sapphire (Al2O3), Ca incorporated on the Al sublattice adjacent to Zr incorporated on the Al sublattice, charge -1, spin 1/2, about C3 symmetry, nucleus: Al with 6 O at 1.81 to 2.00 Å, 2.89 Å from the atom with the most spin, mean of 3 alike by PBEsol on HSE06 geometries -> quadrupole coupling eQVzz/h of ²⁷Al 4.43 MHz, net spin on the atom (in its Voronoi cell) 0.003 electrons
wurtzite AlN (P63mc), Be on Al's site next to Si on Al's site, charge +1, spin 1/2, about Cs symmetry, nucleus: Al with 4 N at 1.87 to 1.89 Å, 1.89 Å from the atom with the most spin by DD-PBE0 on HSE06 geometries -> quadrupole coupling eQVzz/h of ²⁷Al 4.40 MHz, net spin on the atom (in its Voronoi cell) 0.000 electrons